First-principles data

SrBe6ON4 (C2/c) by r²SCAN → field gradient Vzz (Sr) 4.89 ×10²¹ V/m², field gradient's asymmetry (Sr) 0.84, quadrupole coupling size (Sr) 36.0 MHz, highest NQR line (Sr) 5.65 MHz, field gradient Vzz (O) 2.42 ×10²¹ V/m², field gradient's asymmetry (O) 0.73
LaBiCu2O2Te2 (P4mm) by r²SCAN → electron density of states mass 0.14 m_e, effective density of conduction states at 300 K 1.3e+18 per cm³, distance to the next conduction band 1.39 eV, hole mass 0.61 m_e, hole density of states mass 3.5 m_e, effective density of valence states at 300 K 1.6e+20 per cm³
Ba4Sr3Zn (P4/mmm) by r²SCAN → magnetic moment 0.04 μB/atom
Cu2MgAlTe4 (I-42m) by r²SCAN+rVV10 → band centre from the Fermi level (filled shells, Te 5p) -2.60 eV